First-principles data

Calculations on S diffusion along the coincidence interface of Ir(111) with bcc Ta(110) (matched at 6:5 surface cells, rotated by 19.5°, Ta strained by 0.8% and -1.3%) with DFT (PBEsol) (remark: the same calculation in r2SCAN missed its lab check; an idealized interface; metastable, as the host can rebuild around the defect; may depend on the cell's width; the defect probably lies lower away from the interface) yield an activation energy difference relative to bulk diffusion, along the easiest direction of -2.45 eV and an activation energy in the easiest direction minus the bulk value, plus the segregation energy of -4.00 eV.

With RPBE, we obtain for Ru migration along the Σ9 (221)[1-10] symmetrical tilt grain boundary in fcc Ir (remark: the same calculation in r2SCAN missed its lab check; not relaxed in its magnetic state) an activation energy difference relative to bulk diffusion, along the easiest direction of -1.51 eV and an activation energy in the easiest direction minus the bulk value, plus the segregation energy of -1.55 eV.